Relaxed structures from a DFT study of the aqueous equilibrium [Rh(H2O)6]³⁺ + C2H8N2 ⇌ [Rh(C2H8N2)(H2O)4]³⁺ + 2 H2O; ligand, in any protonation state: ethylenediamine

They can include metastable forms and fragments. Learned potentials proposed many of the starting structures.

A dissolved species (2 C, 16 H, 2 N, 4 O and 1 Rh atoms, charge +3, singlet), relaxed in B3LYP-D4 in a continuum of water:
25
pbc="F F F"
Rh -0.034 -0.485 -0.411
N -1.226 0.773 0.649
C -0.394 1.857 1.246
C 0.901 1.23 1.721
N 1.469 0.454 0.58
H -1.691 0.231 1.388
H -1.972 1.167 0.064
H -0.938 2.337 2.071
H -0.205 2.604 0.462
H 0.719 0.527 2.545
H 1.622 1.99 2.053
H 1.944 1.083 -0.079
H 2.176 -0.213 0.91
O -1.615 -1.437 -1.427
O -0.153 -1.838 1.13
O 0.129 0.918 -1.901
O 1.282 -1.791 -1.411
H 0.573 -2.489 1.107
H 1.993 -1.346 -1.905
H -0.726 1.175 -2.294
H -2.319 -1.775 -0.846
H 0.825 -2.357 -2.058
H 0.679 0.606 -2.643
H -0.976 -2.361 1.122
H -2.061 -0.86 -2.074

A dissolved species (2 C, 16 H, 2 N, 4 O and 1 Rh atoms, charge +3, singlet), relaxed in B3LYP-D4 in a continuum of water:
25
pbc="F F F"
Rh 0.274 0.177 -0.511
N 0.779 -0.77 1.215
C -0.246 -0.475 2.258
C -1.602 -0.502 1.584
N -1.531 0.397 0.395
H 1.714 -0.489 1.532
H 0.823 -1.779 1.032
H -0.181 -1.216 3.067
H -0.028 0.521 2.667
H -2.398 -0.164 2.262
H -1.844 -1.511 1.225
H -2.305 0.205 -0.252
H -1.627 1.379 0.683
O 2.209 -0.063 -1.307
O -0.378 -1.616 -1.271
O 0.863 1.966 0.312
O -0.329 1.217 -2.24
H 2.423 0.585 -2.002
H -1.19 0.936 -2.598
H -0.982 -1.503 -2.029
H 1.808 1.987 0.554
H 0.301 1.133 -2.979
H 2.374 -0.937 -1.704
H 0.343 -2.189 -1.59
H 0.729 2.714 -0.301

A dissolved species (2 C, 16 H, 2 N, 4 O and 1 Rh atoms, charge +3, singlet), relaxed in B3LYP-D4 in a continuum of water:
25
pbc="F F F"
Rh -0.244 -0.317 -0.49
N 1.565 0.398 0.103
C 1.51 0.765 1.547
C 0.162 1.408 1.801
N -0.879 0.482 1.268
H 1.778 1.225 -0.468
H 2.315 -0.281 -0.07
H 2.337 1.446 1.792
H 1.622 -0.158 2.132
H -0.008 1.587 2.872
H 0.071 2.36 1.261
H -1.039 -0.29 1.926
H -1.777 0.968 1.161
O -2.133 -1.069 -1.049
O 0.459 -1.099 -2.318
O -0.579 1.471 -1.442
O 0.119 -2.079 0.499
H -2.882 -0.773 -0.503
H -2.376 -0.852 -1.966
H 1.427 -1.161 -2.401
H 0.123 -1.995 -2.499
H -1.482 1.819 -1.322
H -0.45 1.396 -2.406
H 0.947 -2.517 0.227
H -0.588 -2.734 0.345

A dissolved species (2 C, 16 H, 2 N, 4 O and 1 Rh atoms, charge +3, singlet), relaxed in B3LYP-D4 in a continuum of water:
25
pbc="F F F"
Rh -0.166 -0.462 0.402
N -0.746 0.254 -1.409
C 0.304 1.164 -1.95
C 0.831 1.983 -0.79
N 1.212 1.03 0.293
H -1.627 0.764 -1.276
H -0.943 -0.506 -2.071
H -0.121 1.801 -2.737
H 1.097 0.54 -2.384
H 0.052 2.648 -0.391
H 1.702 2.587 -1.081
H 1.313 1.52 1.189
H 2.123 0.602 0.087
O 1.189 -1.707 -0.507
O -1.512 0.819 1.276
O 0.487 -1.197 2.269
O -1.634 -1.974 0.485
H 0.801 -2.275 -1.199
H 1.61 -2.315 0.129
H -1.16 1.307 2.044
H -2.301 0.347 1.603
H -0.241 -1.327 2.903
H 1.141 -0.644 2.733
H -1.27 -2.848 0.717
H -2.142 -2.113 -0.334

A dissolved species with 12 outer waters (2 C, 40 H, 2 N, 16 O and 1 Rh atoms, charge +3, singlet), relaxed in B3LYP-D4 in a continuum of water:
61
pbc="F F F"
Rh 0.731 0.539 0.398
N -0.929 0.723 1.569
C -0.673 1.756 2.61
C 0.753 1.58 3.097
N 1.645 1.561 1.904
H -1.109 -0.186 2.008
H -1.769 0.952 1.029
H -1.393 1.654 3.434
H -0.808 2.741 2.144
H 0.87 0.62 3.617
H 1.047 2.39 3.779
H 1.821 2.515 1.571
H 2.557 1.159 2.141
O -0.304 -0.508 -1.114
O 1.12 -1.215 1.403
O 0.383 2.337 -0.519
O 2.533 0.363 -0.671
H 2.084 -1.468 1.305
H 3.072 1.218 -0.651
H -0.577 2.639 -0.498
H -0.478 -1.436 -0.782
H 2.366 0.131 -1.619
H 0.637 2.333 -1.486
H 0.573 -1.954 1.006
H -1.208 -0.111 -1.292
O -2.724 0.52 -1.426
H -3.214 0.319 -2.238
H -3.26 0.146 -0.671
O 3.711 -1.536 0.968
H 3.568 -0.913 0.223
H 4.006 -2.365 0.561
O 1.056 2.387 -3.101
H 1.239 1.44 -3.315
H 0.342 2.666 -3.694
O 3.351 3.878 -2.803
H 2.502 3.414 -2.999
H 3.111 4.812 -2.697
O -4.41 -4.759 1.582
H -4.084 -5.409 0.939
H -5.3 -4.532 1.269
O 3.895 2.578 -0.487
H 4.851 2.426 -0.425
H 3.764 3.112 -1.314
O -2.15 3.017 -0.519
H -2.362 3.743 -1.126
H -2.489 2.196 -0.952
O -0.173 -5.361 -0.698
H 0.673 -5.737 -0.407
H -0.161 -5.453 -1.664
O -0.575 -2.8 0.164
H -0.418 -3.723 -0.155
H -1.392 -2.808 0.724
O -2.772 -2.592 1.741
H -2.513 -2.504 2.672
H -3.374 -3.379 1.704
O -4.054 -0.405 0.695
H -4.116 0.272 1.387
H -3.591 -1.169 1.118
O 1.557 -0.269 -3.102
H 0.767 -0.576 -2.603
H 1.791 -0.965 -3.734
